formula & symmetry & system & functional & remark & result \\
\hline
CdCaAsCl & P$\bar{6}$m2 & - & DFT (PBE) & doubtful & elastic constant C44 10.51 GPa; Poisson's ratio (Hill average) 0.347; longitudinal speed of sound in a polycrystal 3.866 km/s; transverse speed of sound in a polycrystal 1.871 km/s; elastic Debye temperature 201.9 K \\
HoNiSn4 & Cmmm & - & DFT (PBE) & - & volume 24 Å³/atom \\
NiCoFe$_{2}$ & P4/mmm & biaxially strained by -0.5% in the (001) plane & DFT-LDA & - & strain normal to the (001) plane 0.526 % \\
Pt$_{3}$Co$_{3}$Fe$_{2}$ & P4mm & [100] axis strained uniaxially by -1% & DFT (PBEsol) & - & volume 13 Å³/atom \\